crystal & symmetry & system & measured & functional & remark & result \\
\hline
calcium antimonide (Ca$_{2}$Sb) & P4/nmm, No. 129 & at the lattice parameters of Y$_{2}$Sb & - & DFT-r2SCAN & doubtful & ρ$_{ph}$(300 K) in the ab plane 143.3 μΩ·cm; phonon-limited electrical resistivity ρ$_{c}$ at 300 K 365.4 μΩ·cm; electron-phonon coupling constant λ 0.617; average distance an electron travels between collisions at 300 K 1.890 nm \\
calcium tin sulfide (Ca$_{2}$SnS$_{4}$) & Pbam, No. 55 & - & - & DFT-HSE06 & - & cell volume per atom 22.8 Å³/atom \\
A-type yttrium(III) oxide & P-3m1, No. 164 & uniaxially strained by +0.75% along [1-100] & unstrained Y2O3 (Ia-3): band gap 5.6 eV (approximate) & WC & - & computed VBM–CBM gap 4.09 eV \\
Li2CuGaF6 & C2/m & - & - & DFT-PBEsol & doubtful: two programs disagree under PBEsol & lowest zone-centre optic mode frequency (negative when imaginary) 26.30 1/cm \\
scandium indium aluminum nitride (Sc$_{2}$InAl$_{2}$N$_{5}$) & C2/m, No. 12 & biaxially strained by +2% in the (001) plane & - & DFT-PBEsol & - & computed VBM–CBM gap 1.66 eV \\
yttrium scandium aluminum nitride (YScAl$_{2}$N$_{4}$) & P4mm, No. 99 & - & - & LC-ωPBE & - & lowest zone-centre optic mode frequency (negative when imaginary) -225.2 1/cm \\
GeP$_{8}$Si$_{5}$ & R-3m, No. 166 & - & - & DFT-HSE06 & - & computed VBM–CBM gap 0.00 eV \\
tin lead silicide (Sn$_{2}$PbSi) & I-42d, No. 122 & - & - & optB88-vdW & - & cell volume per atom 34.0 Å³/atom \\